Computed values

| Crystal | Symmetry | Case | Functional | Remark | Result |
|---|---|---|---|---|---|
| LaLu₅IrTe₂ | Amm2 | - | optPBE-vdW | - | enthalpy of formation -0.76 eV atom⁻¹ |
| K₂TiWN₄ | I4̄ | neutral missing Ti atom, 40-atom supercell | HSE06 | - | calculated max. energy gap near E_F 1.633 eV; calculated HOMO-LUMO energy gap ΔE_HL 1.042 eV; total spin magnetic moment of the cell 4 Bohr magnetons; maximum site-projected spin moment 0.483 Bohr magnetons |
| EuH2 | Pnma | (001) surface, 6.9 Å film | PBEsol | - | geometric slab thickness excluding atomic radii 5.455 Å; minimum distance between any two atoms 2.269 Å |
| Mn2Te3 | P63/mcm | (10-11) surface, 8.1 Å film | LDA | doubtful: it includes the strain energy of another functional's geometry | specific surface energy 0.66 J m⁻² |
| W₄MnCr₇Ge₂Si₂ | Fmm2 | - | r²SCAN | - | density 10.69 g/cm^3; mean nearest-neighbour distance 2.562 Å; lattice parameter a 8.716 Å; b lattice parameter 8.720 Å; length of lattice vector c 11.09 Å; average distance from Mn to its 14 nearest neighbors 2.756 Å |
| zinc-blende CdTe | F-43m | Pt substituting for Cd, 1 in 16 | PET-OMat-S+D3(BJ) (machine-learned potential) | - | substitutional energy 1.79 eV |
| La₄Ni₄FeRu₃Al₈ | I4̄2m | - | PBEsol | - | enthalpy of formation -0.44 eV atom⁻¹ |
| TiGeO₄ | I4₁md | neutral missing Ge atom, 48-atom supercell, referenced to the pure elements | r²SCAN+D3(BJ) | - | E_form 11.52 eV |
| Ti₆PdBi | Pm3̄ | neutral missing Ti atom, 32-atom supercell | PBEsol | - | average DOS within approximately ±0.4 eV of the Fermi level 1.227 states/eV per atom |
| SrAlGaS₄ | I222 | - | PBEsol | - | K_0 39 GPa |
| Y₃IrPd₂Al₃ | P6̄2m | - | PET-OMAD-S (machine-learned potential) | - | K_0 101 GPa |
| Cs2CaCdI6 | - | (10-10) film, about 7 Å thick | PBEsol | - | calculated direct gap E_g,dir 2.655 eV |